{"formula": "PbSiC2", "sg": "P6_3mc, hexagonal", "xc": "PET-OMat-S+D3(BJ) (machine-learned potential)", "frequency of the lowest Γ-point optical mode (negative values denote imaginary frequencies) [1/cm]": 57.80}